Formula, System, Functional, Remark, "ΔE_seg for the lowest-energy segregation site, bulk W interstitial reference (negative = attractive) [eV]"
C at the coincidence interface of W(001) with TiN(001), "one solute atom per 0.80 nm², matched at 8:9 surface cells, rotated by 45°, TiN strained by -0.2% and -0.2%", DFT-r2SCAN, "not checked against measurements; an idealized interface, with no sites tried inside the TiN", -2.70